- amorphous hafnium tellurium oxide (Hf/(Hf+Te) = 0.42): r²SCAN+rVV10 (remark: a learned potential made the glass) harmonic heat capacity (100 K) 0.150 J/(g K), harmonic heat capacity (150 K) 0.212 J/(g K), harmonic heat capacity (200 K) 0.258 J/(g K), harmonic heat capacity (250 K) 0.293 J/(g K), harmonic heat capacity (300 K) 0.319 J/(g K), harmonic heat capacity (400 K) 0.352 J/(g K)
- amorphous lanthanum aluminum oxide (Al/(La+Al) = 0.44): r²SCAN+rVV10 (remark: a learned potential made the glass; this method failed its lab check; its conductivities tend to be low) Allen-Feldman thermal conductivity (600 K) 0.865 W/(m K)
- amorphous Zr65Co35: r2SCAN meta-GGA (remark: a learned potential made the glass) density 7.20 g/cm³
- amorphous TaO (atomic ratio Ta:O = 28.6:71.4), substitutional vanadium on the Ta site, average over sites: HSE06 hybrid DFT (remark: this method missed its lab check; a learned potential made the glass; only 1 of 6 sites gave a value) vertical level above valence band (charge 0 to +1) -0.18 eV, vertical level below conduction band (charge 0 to +1) 4.97 eV